Calculated properties

[r2SCAN] MgTi₄Ru₅ in P4/mmm: formation energy = -0.68 eV per atom
[r2SCAN+rVV10] KNaPb₂Br₆ in R3: formation energy = -1.35 eV per atom
[r2SCAN+rVV10] Bi3PoCl7 in P3m1: formation energy = -1.03 eV per atom
[r2SCAN] ScHf₃Zr₂ in P-62m: formation energy = 0.00 eV per atom
[r2SCAN] Hf₆PtAl₂ in P-62m: formation energy = -0.52 eV per atom
[r2SCAN+rVV10] RaPb₂S₃ in Immm: formation energy = -1.18 eV per atom
[r2SCAN] KP₃O₈ in P-3: formation energy = -2.25 eV per atom
[r2SCAN] K₄GdNp₃O₁₂ in Im-3m: formation energy = -2.98 eV per atom
[r2SCAN+rVV10] CsRe₃Se₄Br₂ in P2₁/c: formation energy = -0.83 eV per atom
[r2SCAN+rVV10] Pb₂NpCl₈ in C2/m: formation energy = -1.76 eV per atom
[r2SCAN] Mg6AlO8 in Fm-3m: formation energy = -2.83 eV per atom
[r2SCAN] LaMg2Ag in Cmcm: formation energy = -0.24 eV per atom